DFT results

| Crystal | Symmetry | System | Theory | Remark | Result |
|---|---|---|---|---|---|
| (110)-oriented tetragonal Cd3Te4Zn surface | I-42m, no. 121 | - | HSE06, as a correction to r2SCAN+rVV10 | - | ionisation energy by HSE06 5.69 eV; electron affinity by HSE06 3.86 eV |
| MgGa2Te4 | P-3m1 | (0001) surface | HSE06, as a correction to r2SCAN+rVV10 | - | ionisation energy by HSE06 4.85 eV; electron affinity by HSE06 at the most stable face 4.06 eV |
| (102)-oriented tetragonal CdHg2S4Zn surface | I-42m, no. 121 | - | HSE06, as a correction to r2SCAN+rVV10 | - | ionisation energy by HSE06 6.35 eV; electron affinity by HSE06 4.89 eV |
| chalcopyrite MgSnAs2 | I-42d | (110) surface | HSE06, as a correction to r2SCAN+rVV10 | - | ionisation energy by HSE06 5.50 eV; electron affinity by HSE06 4.32 eV |
| Cd(C4H4N2)(SCN)2 | C2/m | (100) surface | HSE06, as a correction to r2SCAN+rVV10 | - | ionisation energy by HSE06 6.76 eV; electron affinity by HSE06 3.61 eV |
| (001)-oriented monoclinic CaLaMgO6Ta surface | P21, no. 4 | against: GaAs | HSE06, as a correction to r2SCAN+rVV10 | from the mean of two faces 0.7 eV apart; about 1.1 eV more on a face of like energy | ionisation energy by HSE06 6.51 eV; electron affinity by HSE06 0.48 eV |
| (001)-oriented tetragonal GeO8Zr3 surface | I-42m, no. 121 | - | HSE06, as a correction to r2SCAN+rVV10 | - | ionisation energy by HSE06 8.71 eV; electron affinity by HSE06 at the most stable face 2.97 eV |
| (0001)-oriented hexagonal CsDyS2 surface | P63/mmc, no. 194 | - | HSE06, as a correction to r2SCAN+rVV10 | 4f levels left out | ionisation energy by HSE06 2.36 eV; electron affinity by HSE06 at the most stable face -0.71 eV |
| (100)-oriented tetragonal BeCu2GeTe4 surface | I-4, no. 82 | - | HSE06, as a correction to r2SCAN+rVV10 | - | ionisation energy by HSE06 4.80 eV |
| GaAl3N4 | Pm | (001) surface | HSE06, as a correction to r2SCAN+rVV10 | - | ionisation energy by HSE06 6.72 eV; electron affinity by HSE06 at the most stable face 1.57 eV |
| (110)-oriented tetragonal Cd4SSe2Te surface | I-42m, no. 121 | - | HSE06, as a correction to r2SCAN+rVV10 | - | ionisation energy by HSE06 6.15 eV; electron affinity by HSE06 4.59 eV |
| (010)-oriented orthorhombic Ca3N3V surface | Cmcm, no. 63 | - | HSE06, as a correction to r2SCAN | - | ionisation energy by HSE06 2.72 eV; electron affinity by HSE06 0.84 eV |
| Cu2MgGeTe4 | I-42m | (001) surface | HSE06, as a correction to r2SCAN+rVV10 | - | ionisation energy by HSE06 5.05 eV; electron affinity by HSE06 at the most stable face 4.04 eV |
| ZnAlSbTe | R3m | (11-20) surface | HSE06, as a correction to r2SCAN+rVV10 | - | ionisation energy by HSE06 5.34 eV; electron affinity by HSE06 3.29 eV |
| (100)-oriented monoclinic Br4CsNbS surface | C2, no. 5 | - | HSE06, as a correction to r2SCAN+rVV10 | - | ionisation energy by HSE06 7.51 eV; electron affinity by HSE06 4.80 eV |
| (10-1)-oriented monoclinic In2MgSe2Te2 surface | C2, no. 5 | - | HSE06, as a correction to r2SCAN+rVV10 | - | ionisation energy by HSE06 6.39 eV; electron affinity by HSE06 at the most stable face 4.45 eV |
| Tl2PbBe2F8 | R-3m | (0001) surface | HSE06, as a correction to r2SCAN+rVV10 | the crystal distorts in a learned potential | ionisation energy by HSE06 6.88 eV; electron affinity by HSE06 1.22 eV |
| (10-1)-oriented triclinic AgCl8Hg3 surface | P-1, no. 2 | - | HSE06, as a correction to r2SCAN+rVV10 | - | ionisation energy by HSE06 8.07 eV; electron affinity by HSE06 at the most stable face 6.43 eV |
| (100)-oriented tetragonal CdCuF4 surface | I4/mcm, no. 140 | - | HSE06, as a correction to r2SCAN+rVV10 | - | ionisation energy by HSE06 9.77 eV; electron affinity by HSE06 at the most stable face 4.62 eV |
| (100)-oriented monoclinic Cu2S2Se2SiZn surface | C2, no. 5 | - | HSE06, as a correction to r2SCAN+rVV10 | - | ionisation energy by HSE06 5.25 eV; electron affinity by HSE06 at the most stable face 3.15 eV |
| PbTbCuSe3 | Pnma | (001) surface | HSE06, as a correction to r2SCAN+rVV10 | 4f levels left out | ionisation energy by HSE06 4.72 eV; electron affinity by HSE06 at the most stable face 2.63 eV |